Simulation summary

Calculations on K2GeF6 [P63mc] with r2SCAN, for one domain at 0 K yield a magnitude of the longitudinal piezoelectric coefficient d33 along c of 1.7 pC/N.
Calculations on NaSnF3 [P63mc, no. 186] with PBEsol, for one domain at 0 K yield a magnitude of the longitudinal piezoelectric coefficient d33 along c of 13.9 pC/N.